First-principles data

RPBE//rev-vdW-DF2 run on surface reaction SiHCH3_ads → CH3_ads + SiH_ads over Cu(111) finished: reaction barrier measured from the adsorbed reactant = 1.35 eV